Computed values

Compound & Theory & Remark & Ir vacancy formation energy [eV] & Energy of formation of an Ir self-interstitial [eV] \\
\hline
Ir self-diffusion along the Σ3 (112)[1-10] symmetric tilt grain boundary in fcc Ir & DFT-r2SCAN & this method missed its lab check & 1.42 & 4.09 \\